DFT results

HSE06 predicts that Ba2LaCu2TaO8 [P4/mmm] has a magnitude of the largest Cu magnetic moment within atomic spheres of 0.68 μB.
r²SCAN+rVV10 gives InSbS₂ [#166] a real dielectric function ε_1(633 nm) of 8.8 and an imaginary part of the relative permittivity at 633 nm of 9.1.
r²SCAN predicts that Sr₂Ca₂Pt₃ [#166] has an ε_2 at 3 eV excluding the intraband (Drude) term of 7.8 and an ε_2 at 5 eV excluding the intraband (Drude) term of 4.3.
r²SCAN predicts that CaAu₄Zn₆ [#187] has a nearest-neighbour Au–Zn distance of 2.56 Å and a nearest-neighbour Ca–Au distance of 3.26 Å.
r²SCAN predicts that L12 TiIr₃ [#221] has a 3d orbital population per Ti atom (occupied states) of 2.9, a band center ε_3d − E_F of occupied Ti states of -2.59 eV, a 5d orbital population per Ir atom (occupied states) of 7.9 and a band center ε_5d − E_F of occupied Ir states of -3.31 eV.
r²SCAN shifted to the HSE06 gap+SOC gives RbTlCa₂F₆ [#225] a n(0) of 1.58, a high-frequency dielectric constant ε_∞ of 2.49, an index of refraction n for 589 nm light of 1.60, an Abbe's number of 44, a photon energy hν at the 1 per micron onset of direct absorption of 6.20 eV and a computed absorption edge offset above E_g of 0.01 eV.
r²SCAN+rVV10 shifted to the HSE06 gap gives Rb3LaSm2S6 [C2/m] a refractive index at 589 nm normal to the ab plane of 2.16, a refractive index n along [010] at λ = 589 nm of 2.29 and an a-axis refractive index at 589 nm of 2.29.
r²SCAN predicts that Ca₄SbPO [#107] has an elastic constant C11 of 119 GPa, an elastic constant C12 of 29.7 GPa, an elastic constant C13 of 27.5 GPa, an elastic constant C33 of 95.7 GPa, an elastic constant C44 of 37.0 GPa and an elastic constant C66 of 43.6 GPa.
r²SCAN gives LiMgPtO₄ [#74] a Curie temperature of 116 K, a mean-field critical temperature of 157 K, a Weiss temperature θ_W of 157 K and a magnon bandwidth of 153 meV.
r²SCAN gives EuAuIn [#62] an elastic constant C11 of 90.0 GPa, an elastic constant C12 of 36.4 GPa, an elastic constant C13 of 45.9 GPa, an elastic constant C22 of 103 GPa, an elastic constant C23 of 62.1 GPa and an elastic constant C33 of 89.4 GPa.
HSE06 predicts that C₁₆H₁₅FN₄O [#2] has a computed band gap E_g of 3.48 eV.
r²SCAN predicts that Sc₈SiAs₃Te₄ [#166] has a resistivity–mean free path product along the worst axis of 38.0 ×10⁻¹⁶ Ω m².
r²SCAN gives Ba2CuZnSn2 [P-6m2] a 5p orbital population per Ba atom (occupied states) of 6.0, a band center ε_5p − E_F of occupied Ba states of -13.57 eV, a 3d orbital population per Cu atom (occupied states) of 9.8, a band center ε_3d − E_F of occupied Cu states of -2.51 eV, a 3d orbital population per Zn atom (occupied states) of 10 and a band center ε_3d − E_F of occupied Zn states of -7.19 eV.
r²SCAN predicts that K2Cd2TeO6 [C2/m] has a r2SCAN E_g w/o SOC of 2.33 eV.
r²SCAN+rVV10 predicts that K₂InCl₃ [#59] has an electron effective mass m* of 1.40 m0.
r²SCAN predicts that Pd₆BP [#148] has a real dielectric function ε_1(633 nm) of -2.1 and an imaginary part of the relative permittivity at 633 nm of 16.